Computed values

| Compound | Symmetry | System | Functional | Remark | Result |
|---|---|---|---|---|---|
| monoclinic NaGaCl3Br | No. 8 | -3.6% strain along the [010] axis, no transverse cell relaxation | PBEsol | doubtful | direction-averaged hole mass mh (harmonic mean) 1.815 m_e |
| trigonal In3Se2S | No. 156 | - | rev-vdW-DF2 | doubtful: the gap is so narrow that the bands may be inverted | direction-averaged hole mass mh (harmonic mean) 0.108 m_e |
| HfZrGe2O8 | C2/m | - | r²SCAN | - | direction-averaged hole mass mh (harmonic mean) 1.684 m_e; Hill-averaged shear modulus GH 120.2 GPa; aggregate Young's modulus Y (VRH) 308.1 GPa; Poisson's ratio (Hill) 0.282; polycrystalline P-wave velocity 7.618 km/s |
| trigonal ScInPbCl6 | No. 149 | lattice parameters set to ScInPbBr6 values | WC | - | direction-averaged hole mass mh (harmonic mean) 1.647 m_e |
| orthorhombic POBr3 | No. 39 | - | MS1 | doubtful | direction-averaged hole mass mh (harmonic mean) 2.269 m_e |
| monoclinic C6H14N2 | No. 14 | +0.75% (001) biaxial strain | rVV10 | - | direction-averaged hole mass mh (harmonic mean) 2.257 m_e; strain-induced change in total energy 0.041 meV atom⁻¹; mean in-plane stress σ∥ (positive = tensile) 0.117 GPa |
| triclinic ScPS4 | No. 2 | -0.75% (001) biaxial strain | r2SCAN+D3(BJ) | - | direction-averaged hole mass mh (harmonic mean) 1.231 m_e; strain-induced change in total energy 0.738 meV atom⁻¹; mean in-plane stress σ∥ (positive = tensile) -0.647 GPa |
| tetragonal KNaMnH6 | No. 131 | - | LDA | - | direction-averaged hole mass mh (harmonic mean) 1.687 m_e; largest local magnetic moment (spin contribution) 2.979 Bohr magnetons; ΔE relative to the F-43m configuration 2.207 meV atom⁻¹ |